compound & case & method & remark & standard Gibbs energy change at 25 °C [kJ/mol] \\
\hline
aqueous conversion of [Ta(C6H6NO6)(OH)2(H2O)] (pentagonal bipyramidal, singlet, ligand bound by 1 amine N and 3 carboxyl O) to [Ta(C6H6NO6)(OH)2] (octahedral, singlet, ligand bound by 1 amine N and 3 carboxyl O) & balanced by liquid water; ligand, in any protonation state: nitrilotriacetate & r²SCAN-D4/SMD//B3LYP-D4 with no outer waters & not checked against measurements & 14.4 \\